DFT results

With HSE06+D3(BJ), we obtain for rhombohedral tantalum ditelluride in R3m, rhombohedral a DOS near EF (about ±0.2 eV) of 0.729 states/eV per atom and a mean Fermi speed of 3.223 10⁵ m/s.
With GGA-PBEsol, we obtain for rhombohedral RuCo₆ in R-3m, rhombohedral a second-order elastic constant C13 of 127.5 GPa, a second-order elastic constant C33 of 461.3 GPa, a second-order elastic constant C44 of 107.2 GPa, a largest atomic spin magnetic moment of 1.686 Bohr magnetons and a ν_VRH of 0.284.